At the PBEsol with a finer k-mesh on r2SCAN+rVV10 geometries level, a polar Pca2_1 HfO2(001) slab between the (111) faces of two palladium electrodes shorted together (monodomain ferroelectric 8 cation layers thick, fcc Pd strained to be commensurate with it, sharp interfaces, zero of polarization at cubic fluorite) (remark: the same calculation in HSE06 missed its lab check; the electrode is strained by up to 5.3%; an electrode reconstructed) shows an EF − EV at the interface that the polarisation points towards of 1.34 eV.
At the PBEsol with a finer k-mesh on r2SCAN+rVV10 geometries level, a polar Pca2_1 ZrO2(001) slab between the (111) faces of two iridium electrodes shorted together (monodomain ferroelectric 8 cation layers thick, fcc Ir strained to be commensurate with it, sharp interfaces, zero of polarization at cubic fluorite) (remark: the same calculation in HSE06 missed its lab check; the electrode is strained by up to 6.2%) shows an EF − EV at the interface that the polarisation points towards of 1.70 eV.
At the r2SCAN+rVV10 level, a shorted FeCAP made of (001)-oriented Pca21 HfO2 and (111)-oriented, nitrogen-terminated VN electrodes (single-domain slab with 8 cation planes, rock-salt-structured VN strained to match it, abrupt contacts, P = 0 for cubic fluorite) (remark: the same calculation in HSE06 missed its lab check; an electrode reconstructed) shows an EF − EV at the interface that the polarisation points towards of 0.66 eV.
At the PBEsol on r2SCAN+rVV10 geometries level, a polar Pca2_1 HfO2(001) slab between the (111) faces of two rhodium electrodes shorted together (monodomain ferroelectric 8 cation layers thick, fcc Rh strained to be commensurate with it, sharp interfaces, zero of polarization at cubic fluorite) (remark: the same calculation in HSE06 missed its lab check; the electrode is strained by up to 5.8%) shows an EF − EV at the interface that the polarisation points towards of 1.62 eV.